DFT results

HSE gives Tiᵢ in non-crystalline Al₀.₄O₀.₆ (remark: this method failed its lab check; a learned potential made the glass) a site-to-site standard deviation of the ε(+3/+2) transition level relative to the valence band maximum of 0.43 eV, a site-to-site standard deviation of the ε(+2/+1) transition level relative to the valence band maximum of 0.31 eV and a site-to-site standard deviation of the ε(+1/0) transition level relative to the valence band maximum of 0.49 eV. HSE gives Ca_Si in non-crystalline Si₀.₃₃₃₃O₀.₆₆₆₇ (remark: this method failed its lab check; a learned potential made the glass; HSE06 spreads holes too much in silica) a site-to-site standard deviation of the ε(0/-1) transition level relative to the valence band maximum of 0.59 eV, a site-to-site standard deviation of the ε(-1/-2) transition level relative to the valence band maximum of 0.31 eV and a site-to-site standard deviation of the ε(0/-2) transition level relative to the valence band maximum of 0.42 eV. HSE predicts that Zr on Hf's site in amorphous Hf2Si2O5N2 (remark: this method failed its lab check in oxides; a learned potential made the glass) has a site-to-site standard deviation of the ε(0/-1) transition level relative to the valence band maximum of 0.26 eV. HSE predicts that Nb_Ge in non-crystalline Ge₀.₃₃₃₃O₀.₆₆₆₇ (remark: this method failed its lab check; a learned potential made the glass) has a site-to-site standard deviation of the ε(+1/0) transition level relative to the valence band maximum of 0.16 eV and a site-to-site standard deviation of the ε(+1/-1) transition level relative to the valence band maximum of 0.41 eV. HSE gives Oᵢ in non-crystalline Te₀.₃₃₃₃O₀.₆₆₆₇ (remark: this method failed its lab check; a learned potential made the glass; the carrier often lies away from the defect) a site-to-site standard deviation of the ε(+1/0) transition level relative to the valence band maximum of 0.20 eV. HSE predicts that Zr_Si in non-crystalline Si–N (42.9 at.% Si and 57.1 at.% N) (remark: this method failed its lab check in oxides; a learned potential made the glass; the carrier often lies away from the defect) has a site-to-site standard deviation of the ε(+1/0) transition level relative to the valence band maximum of 0.11 eV. HSE gives Bi_Si in non-crystalline Si₀.₄N₀.₄O₀.₂ (remark: this method failed its lab check in oxides; a learned potential made the glass) a site-to-site standard deviation of the ε(+1/0) transition level relative to the valence band maximum of 0.79 eV, a site-to-site standard deviation of the ε(0/-1) transition level relative to the valence band maximum of 0.65 eV, a site-to-site standard deviation of the ε(-1/-2) transition level relative to the valence band maximum of 0.65 eV and a site-to-site standard deviation of the ε(+1/-1) transition level relative to the valence band maximum of 0.55 eV. HSE gives C_O in non-crystalline In₀.₁₄₂₉Ga₀.₁₄₂₉Zn₀.₁₄₂₉O₀.₅₇₁₄ (remark: this method failed its lab check; a learned potential made the glass) a site-to-site standard deviation of the ε(+2/0) transition level relative to the valence band maximum of 0.28 eV. HSE gives Kᵢ in non-crystalline Ti₀.₃₃₃₃O₀.₆₆₆₇ (remark: this method failed its lab check; a learned potential made the glass; the carrier often lies away from the defect) a site-to-site standard deviation of the ε(+1/0) transition level relative to the valence band maximum of 0.06 eV. HSE predicts that Hᵢ in non-crystalline Ta₀.₂₈₅₇O₀.₇₁₄₃ (remark: this method failed its lab check; a learned potential made the glass) has a site-to-site standard deviation of the ε(+1/-1) transition level relative to the valence band maximum of 0.23 eV. HSE predicts that Ta on Zr's site in amorphous ZrO2 (remark: this method failed its lab check; a learned potential made the glass) has a site-to-site standard deviation of the ε(+1/0) transition level relative to the valence band maximum of 0.14 eV, a site-to-site standard deviation of the ε(0/-1) transition level relative to the valence band maximum of 0.15 eV and a site-to-site standard deviation of the ε(+1/-1) transition level relative to the valence band maximum of 0.04 eV.